DFT results

vdW-DF2 predicts that HfCp2Cl2 adsorbed on bare W(110) (non-dissociative adsorption, θ = 0.88 nm⁻²) (remark: at best metastable, as a reacted form is lower in r2SCAN+rVV10) has a shortest bond from adsorbate Cl to surface W of 2.66 angstrom.